DFT results

Formula & System & Functional & Remark & Molecular adsorption energy (negative if bound) [eV] \\
\hline
methylated a-SiO$_{2}$ slab modeling SiOCH, bearing 2.8 Si-CH$_{3}$ groups and 1.4 OH groups per nm² & tetrakis(dimethylamido)molybdenum adsorbed, lateral cell area: 1.45 nm² & ωB97M-V//r²SCAN+rVV10 & not checked against measurements; one patch of a glass that a learned potential made; the slab may have a lower form & -0.92 \\